With DFT (r2SCAN), we obtain for the (111) facet of RaF2 (radium fluoride) in Fm-3m, #225 a surface formation energy of 0.31 J/m^2.
Calculations on the (21-30) facet of Hg-Cd compound HgCd2 in P63/mmc, #194 with r²SCAN+rVV10 yield a surface formation energy of 0.71 J/m^2.
Calculations on the (21-34) facet of Y3ScO6 (yttrium scandium oxide) in R-3, #148 with DFT (r2SCAN) yield a surface formation energy of 1.36 J/m^2.
With r²SCAN+rVV10, we obtain for the ordered MgIn0.25Ga0.75SbSe(0001) surface in P3m1, #156 (remark: may be polar) a surface formation energy of 0.59 J/m^2.
Calculations on the BeGaAsTe(01-18) surface in R3m, #160 with r²SCAN+rVV10 yield a surface formation energy of 0.74 J/m^2.
Calculations on the (100) facet of PbSc2O4 (lead scandium oxide) in Pnma, #62 with DFT (r2SCAN) yield a surface formation energy of 0.59 J/m^2.
With r²SCAN+rVV10, we obtain for the Cs3AsTe3(210) surface in P213, #198 (remark: perhaps lowered by a distortion) a surface formation energy of 0.24 J/m^2.
Calculations on the (111) facet of TiRu3O8 (titanium ruthenium oxide) in P21/c, #14 with DFT (r2SCAN) yield a surface formation energy of 1.12 J/m^2.
Calculations on the (10-2) surface of Cd2In6Sn2AsP9 in P1 with r²SCAN+rVV10 (remark: may be polar) yield a surface formation energy of 0.91 J/m^2.
With r²SCAN+rVV10, we obtain for the (311) facet of InAs (indium arsenide) a surface formation energy of 0.85 J/m^2. As measured, InAs (F-43m) has a surface energy of 0.43 J/m² (single crystal, (110) face, indentation).
With r²SCAN+rVV10, we obtain for the (105) surface of In3SbTe2 in Immm a surface formation energy of 0.49 J/m^2.
Calculations on the (20-1) surface of Co3Ni2Pt3Cu in C2 with DFT (r2SCAN) yield a surface formation energy of 1.81 J/m^2.
Calculations on the (01-12) facet of Pt2Ga2Ge (platinum gallium germanide) in P-3m1, #164 with DFT (r2SCAN) yield a surface formation energy of 0.79 J/m^2.
With r²SCAN+rVV10, we obtain for the Cs2Ge2Te5(100) surface in P213, #198 (remark: perhaps lowered by a distortion) a surface formation energy of 0.22 J/m^2.
With DFT-PBEsol, we obtain for the (210) facet of Hg-Zn-Tl compound HgZn10Tl in I41/amd, #141 a surface formation energy of 0.68 J/m^2.
Calculations on the (0001) surface of KGeAs in P63mc with r²SCAN+rVV10 yield a surface formation energy of 0.56 J/m^2.
Calculations on the Sc4ON3(100) surface in Pm-3m, #221 with DFT (r2SCAN) yield a surface formation energy of 1.37 J/m^2.
Calculations on the (104) facet of Ba-Pd-Al compound BaPd2Al2 in P4/nmm, #129 with DFT (r2SCAN) yield a surface formation energy of 0.87 J/m^2.
Calculations on the (110) facet of Na-Sr-Mg-Pd compound Na7SrMgPd in P4mm, #99 with DFT (r2SCAN) yield a surface formation energy of 0.29 J/m^2.
With DFT (r2SCAN), we obtain for the Tl2Si2O5(0001) surface in R32, #155 a surface formation energy of 0.17 J/m^2.
With DFT (r2SCAN), we obtain for the (102) facet of CsGaSb4 (cesium gallium antimonide) in Pnma, #62 (remark: may be polar) a surface formation energy of 0.47 J/m^2.
With DFT-PBEsol, we obtain for the Y4SiSe3(01-15) surface in R-3m, #166 a surface formation energy of 0.92 J/m^2.
Calculations on the monoclinic Sr2ScSbO6(110) surface with DFT (r2SCAN) yield a surface formation energy of 1.33 J/m^2.
With DFT (r2SCAN), we obtain for the AgGaOS(110) surface in P21/c, #14 a surface formation energy of 0.34 J/m^2.
With DFT (r2SCAN), we obtain for the (31-1) facet of Hg2MoO4 (mercury molybdenum oxide) in C2/c, #15 a surface formation energy of 0.25 J/m^2.
Calculations on the (110) facet of Y3AlB (yttrium aluminum boride) in Pm-3m, #221 with DFT (r2SCAN) yield a surface formation energy of 1.13 J/m^2.
Calculations on the (0001) facet of Hf2NbHgB4 (hafnium niobium mercury boride) in P-6m2, #187 with DFT (r2SCAN) yield a surface formation energy of 1.66 J/m^2.
With DFT (r2SCAN), we obtain for the SiS2(101) surface in I4122, #98 (remark: may be polar) a surface formation energy of 0.26 J/m^2.
With DFT-PBEsol, we obtain for the Ti5PS4(10-13) surface in P-6m2, #187 a surface formation energy of 1.72 J/m^2.
With r²SCAN+D4, we obtain for the (201) facet of Hg2Se (mercury selenide) in Cmcm, #63 (remark: perhaps lowered by a distortion) a surface formation energy of 0.30 J/m^2.
Calculations on the (011) facet of Ba2LaGaSe5 (barium lanthanum gallium selenide) in Ima2, #46 with DFT (r2SCAN) yield a surface formation energy of 0.54 J/m^2.
Calculations on the KBa3AgHgBi2(021) surface in Pmm2, #25 with r²SCAN+rVV10 yield a surface formation energy of 0.53 J/m^2.